Relaxed structures from a DFT study of the aqueous cleavage of the Ge-Si bond of GeH(OH)2-SiH3 (a cluster model of SiGe) by HF with H3O⁺; 3 further explicit waters, its parts already together

They can include metastable forms and fragments. Learned potentials proposed many of the starting structures.

The reactants' complex (1 F, 1 Ge, 16 H, 6 O and 1 Si atoms, charge +1, singlet), relaxed in B3LYP-D4 in a continuum of water:
25
pbc="F F F"
O 1.707 -1.141 -0.661
Ge 0.805 -0.257 -1.998
O -0.964 -0.489 -1.591
Si 1.427 2.048 -1.785
F -1.815 -2.598 -0.829
O 0.076 1.597 2.042
O -1.862 1.384 0.053
O 0.823 -0.894 1.731
O -1.305 -2.288 1.819
H 1.833 -2.085 -0.854
H 1.008 -1.077 -3.276
H -1.44 -1.7 -1.178
H 0.365 2.882 -2.393
H 1.58 2.35 -0.344
H 2.714 2.236 -2.496
H -1.32 0.22 -0.976
H -0.227 1.812 2.94
H 0.778 2.239 1.844
H -1.173 -3.147 2.252
H -1.983 2.241 -0.383
H -1.199 1.544 0.763
H 0.561 0.072 1.871
H -0.036 -1.469 1.787
H 1.192 -0.987 0.776
H -1.543 -2.494 0.886

The products' complex (1 F, 1 Ge, 16 H, 6 O and 1 Si atoms, charge +1, singlet), relaxed in B3LYP-D4 in a continuum of water:
25
pbc="F F F"
O -0.077 -0.561 -1.697
Ge 0.273 1.179 -1.945
O 1.058 1.718 -0.457
Si -3.241 -0.516 -0.435
F 1.523 1.19 -3.206
O 1.176 -1.72 0.264
O -0.16 -1.131 2.302
O 3.125 0.045 0.292
O -0.463 1.5 1.873
H -0.485 -1.018 -2.451
H -0.888 2.05 -2.377
H 0.064 1.648 1.054
H -4.638 -0.451 0.065
H -3.252 -0.98 -1.844
H -2.634 0.833 -0.356
H -1.04 -1.541 2.267
H 0.656 -1.367 -0.527
H 1.993 -1.131 0.315
H -0.05 2.061 2.547
H -2.471 -1.467 0.401
H 0.601 -1.508 1.124
H 3.847 -0.084 -0.346
H 3.556 0.231 1.142
H 1.844 1.17 -0.208
H -0.317 -0.149 2.204

An intermediate (1 F, 1 Ge, 16 H, 6 O and 1 Si atoms, charge +1, singlet), relaxed in B3LYP-D4 in a continuum of water:
25
pbc="F F F"
O 0.955 -1.622 0.244
Ge 1.927 -0.082 -0.021
O 1.391 -0.449 -2.242
Si 0.742 1.975 -0.335
F 2.308 0.077 1.816
O -2.085 0.422 1.546
O 0.002 0.336 3.273
O -1.535 -1.366 -0.165
O -1.351 -0.502 -2.642
H 1.115 -1.97 1.138
H 3.348 -0.41 -0.484
H 1.815 -1.245 -2.601
H 1.596 2.838 -1.186
H 0.517 2.615 0.981
H -0.544 1.703 -1.014
H 0.862 0.268 2.804
H -1.819 -0.626 0.509
H -1.333 0.412 2.199
H -1.676 0.395 -2.827
H 0.072 1.138 3.812
H -2.883 0.222 2.061
H -1.582 -0.999 -1.101
H -0.529 -1.525 0.014
H 0.43 -0.536 -2.454
H -1.74 -1.069 -3.327

An intermediate (1 F, 1 Ge, 16 H, 6 O and 1 Si atoms, charge +1, singlet), relaxed in B3LYP-D4 in a continuum of water:
25
pbc="F F F"
O 0.186 1.396 1.638
Ge -1.96 1.01 0.611
O -1.498 -0.814 0.583
Si -0.916 2.294 -1.113
F -3.598 0.661 -0.142
O 2.129 -0.37 0.893
O -0.727 -1.652 -1.68
O 0.21 -1.767 2.206
O 1.854 -0.749 -1.816
H 0.118 1.282 2.599
H -2.401 1.337 2.032
H -1.203 -1.162 -0.35
H -0.803 3.686 -0.62
H -1.761 2.237 -2.328
H 0.421 1.716 -1.371
H -1.249 -1.273 -2.404
H 0.263 -2.732 2.124
H 0.937 0.813 1.359
H 2.485 -1.341 -2.258
H 0.197 -1.323 -1.813
H 1.039 -1.413 1.799
H 1.93 0.098 -2.286
H -0.828 -1.188 1.281
H 3.055 -0.229 1.142
H 2.121 -0.517 -0.084

The reactants' complex (1 F, 1 Ge, 16 H, 6 O and 1 Si atoms, charge +1, singlet), relaxed in B3LYP-D4 in a continuum of water:
25
pbc="F F F"
O -1.043 -0.288 0.442
Ge 0.449 0.515 -0.192
O 0.686 -0.475 -1.834
Si 0.198 2.773 -0.943
F 0.408 2.01 1.999
O 1.17 -2.997 -1.523
O 0.328 0.584 3.926
O -0.971 -1.483 2.89
O -1.19 -0.079 -3.568
H 0.828 -3.315 -0.672
H 1.607 -0.095 0.589
H 0.877 -1.469 -1.715
H -1.063 3.297 -0.373
H 0.14 2.762 -2.423
H 1.371 3.541 -0.472
H 0.365 1.415 2.846
H -0.442 -2.292 2.815
H -0.159 -0.24 3.626
H -0.851 0.238 -4.422
H -0.206 0.97 4.639
H 2.123 -3.184 -1.495
H -1.027 -1.121 1.971
H -1.866 0.172 0.208
H -0.041 -0.357 -2.538
H -1.693 -0.882 -3.781

The products' complex (1 F, 1 Ge, 16 H, 6 O and 1 Si atoms, charge +1, singlet), relaxed in B3LYP-D4 in a continuum of water:
25
pbc="F F F"
O -2.78 0.22 0.563
Ge -1.745 -0.088 -0.833
O -0.508 1.256 -0.799
Si 2.316 -1.618 -1.268
F -0.801 -1.469 -0.3
O 0.451 -0.75 3.049
O 0.976 1.46 1.231
O 0.671 1.837 -2.921
O -2.324 -1.188 2.943
H -3.681 0.504 0.33
H -2.322 -0.256 -2.221
H 0.015 1.497 -1.686
H 1.492 -1.052 -2.363
H 1.816 -2.966 -0.905
H 3.722 -1.731 -1.733
H 1.191 2.655 -2.848
H 2.269 -0.723 -0.089
H 0.596 -0.001 2.44
H 0.109 1.355 0.037
H 0.917 2.331 1.658
H -2.556 -0.735 2.103
H 1.308 1.147 -3.172
H -0.517 -0.915 3.016
H 1.91 1.353 0.983
H -2.525 -2.122 2.783
